Simulation summary

compound	space group	system	method	average DOS within approximately ±0.2 eV of the Fermi level [states/eV per atom]	E − E(P-3m1) [meV/atom]
Nb2CSe2	R-3m, #166	initial symmetry C2/m	HSE06+D3(BJ)	0.183	7.69